* H_O in low-density a-InGaZnO4 (5.53 g/cm³), charge +1, H coordinated by 2 Zn (1.66 Å, 1.68 Å), nearest-neighbour O of H at 2.67 Å: DFT (r2SCAN) (remark: a learned potential made the glass; this method's wavenumbers just missed their lab check) highest harmonic wavenumber of H 1502 cm-1, Bader charge of H -0.38 e
* an O vacancy holding one H in amorphous In-Zn oxide (In:Zn = 1:1), charge -1, with H bonded to Zn at 1.66 Å, In at 1.92 Å, and 2.33 Å from the nearest O: DFT (r2SCAN) (remark: a learned potential made the glass; this method's wavenumbers just missed their lab check) highest harmonic wavenumber of H 1597 cm-1, Bader charge of H -0.44 e
* an O vacancy holding one H in amorphous In-Ga-Zn oxide (In:Ga:Zn = 1:3:2), charge -1, with H bonded to Ga at 1.57 Å, and 2.48 Å from the nearest O: DFT (r2SCAN) (remark: a learned potential made the glass; this method's wavenumbers just missed their lab check) highest harmonic wavenumber of H 1910 cm-1, Bader charge of H -0.47 e
* a-In-Ga-O (In:Ga = 1:5) containing an H_i defect, defect charge -1, Ga–H bond of 1.52 Å, H to nearest O 2.16 Å: DFT (r2SCAN) (remark: a learned potential made the glass; this method's wavenumbers just missed their lab check) highest harmonic wavenumber of H 2134 cm-1, Bader charge of H -0.39 e